We ran DD-PBE0 on HSE06 geometries on the germanium-vacancy pair (Ge_Al–V_Al) in alpha-aluminium oxide (R-3c, rhombohedral) (charge 0, spin 1, about C1 symmetry, nucleus: Al with 6 O at 1.84 to 1.99 Å, 1.87 Å from the atom with the most spin, mean of 2 alike) (remark: the ground state is unsure; the isotropic part lacks core polarization) and found that its isotropic ²⁷Al hyperfine coupling a is -10.0 MHz and its axial ²⁷Al hyperfine coupling b (A∥ = a + 2b) is 0.67 MHz.